{"compound": "elementary step MoO2Cl2* + * → MoO2Cl* + Cl* on Mo(111)", "method": "harmonic transition-state theory on r2SCAN+rVV10//rev-vdW-DF2", "remark": "the same calculation in rev-vdW-DF2 missed its lab check on barriers; the barrier may be too low, as DFT didn't follow the whole path; it probably has a faster way to split", "200 °C forward rate constant, log10(k/s⁻¹)": 11.7, "300 °C forward rate constant, log10(k/s⁻¹)": 11.9, "400 °C forward rate constant, log10(k/s⁻¹)": 12.1, "lg(k_rev/s⁻¹) at 300 °C, site-normalised, unit coverages": 5.0, "reactive sticking coefficient at 300 °C (log10)": 0.0}
{"compound": "wurtzite GaN with Mg on 8.33% of the cation sites and Hf on 8.33% of the cation sites", "system": "(0001) film at 0% biaxial strain, one quasi-random Ga40Mg4Hf4N48 cell, single domain", "method": "LDA", "remark": "the same calculation in r2SCAN+rVV10 missed its lab check", "effective piezoelectric coefficient d33,f of a clamped film along the film normal [pm/V]": 3.99}
{"compound": "gaseous Zr(MeCp)2", "system": "name: bis(methylcyclopentadienyl)zirconium", "method": "binary-encounter-Bethe (BEB) theory on Hartree-Fock orbitals with an ωB97M-V threshold", "remark": "not checked against measurements; Hartree-Fock's electronic state may differ from DFT's", "Maxwellian EII rate coefficient at kT_e = 2 eV [m³/s]": 4e-15, "Maxwellian EII rate coefficient at kT_e = 3 eV [m³/s]": 1.7e-14, "Maxwellian EII rate coefficient at kT_e = 5 eV [m³/s]": 6.9e-14, "Maxwellian EII rate coefficient at kT_e = 10 eV [m³/s]": 2.7e-13}
{"compound": "the aqueous cleavage of the Si-N bond of Si(NH2)F2-N(SiH3)2 (a cluster model of silicon nitride) by F⁻", "system": "3 further explicit waters, etchant at 1 mol/L, an alternative to the lowest path found, associative path", "method": "LC-ωPBE-D3(BJ)/SMD//B3LYP-D4", "remark": "this method missed its lab check; ωB97M-V's Si-N barriers are far below those from measured etch rates", "ΔG‡ at 25 °C (maximum rise in G from the reactants or any prior minimum) [kJ mol⁻¹]": 68.1}
{"compound": "Ge(100)-(2×1), with one OH and one H on each dimer, and every OH on the same side of the row", "system": "band of the bend of OH bonded to Ge (4 modes per cell), 1.3 nm² cell", "method": "r2SCAN+rVV10", "remark": "not checked against measurements; this method's intensities are noisy on Si and Ge, and weak ones by twofold or more", "integrated IR absorption intensity per cell, polarised along the surface normal [km/mol]": 120}
{"compound": "adatom of silicon on the RhAl(110) surface terminated by a mixed aluminum–rhodium layer", "system": "1.3 Si atoms/nm², most stable site", "method": "BEEF-vdW on rescaled rev-vdW-DF2 geometries", "remark": "the same calculation in rev-vdW-DF2 missed its lab check on pure metals", "adsorption energy (Si taken from solid Si, negative if exothermic) [eV]": 0.08}
{"compound": "parallel WS2 bilayer whose stacking order changes from AbA BcB to AbA CaC as one layer slides over the other", "system": "under a vertical pressure of 0.5 GPa, sites lettered from the bottom, anions in capitals", "method": "r2SCAN+rVV10", "remark": "not checked against measurements", "lattice constant (fixed at the monolayer value) [Å]": 3.173, "change in the potential step ΔV = V(vacuum above) − V(vacuum below) [mV]": 122.3, "switchable 2D polarization (half the absolute change in out-of-plane dipole moment per unit area) [pC/m]": 0.541, "potential energy barrier for sliding one layer over the other [meV per unit cell]": 16.58, "activation energy per unit area for layer sliding [meV/Å²]": 1.901, "theoretical shear strength for interlayer slip [MPa]": 523}
{"compound": "W", "space_group": "Im-3m, cubic", "system": "in biaxial tension in (100), equal strains in the plane, free along its normal", "method": "r2SCAN", "average biaxial true stress at 0.8% equibiaxial strain [GPa]": 4.90, "average biaxial true stress at 2% equibiaxial strain [GPa]": 11.6, "average biaxial true stress at 4% equibiaxial strain [GPa]": 21.3, "average biaxial true stress at 6% equibiaxial strain [GPa]": 29.2, "average biaxial true stress at 8% equibiaxial strain [GPa]": 34.5, "average biaxial true stress at 9% equibiaxial strain [GPa]": 35.8}